Calculated properties

Formula	Theory	Remark	Energy of the segregated solute minus that at its most stable site in bulk W [eV]
Si diffusion along the Σ3 (110) twist grain boundary in bcc W	DFT (r2SCAN)	this method missed its lab check	-0.34